DFT results

Cr–W pair (neutral atoms, isolated), lowest electronic state found, head-on collision, vs. center-of-mass energy; scalar-relativistic ωB97M-V (remark: not checked against measurements); turning-point distance for a collision energy of 300 eV 0.836 Å; turning-point distance for a collision energy of 1000 eV 0.630 Å; turning-point distance for a collision energy of 3000 eV 0.4542 Å
[VOF(OH)$_{2}$](aq), tetrahedral shape, 2S + 1 = 1; B3LYP-D4/C-PCM with no outer waters; max. harmonic vib. freq. 3741 cm-1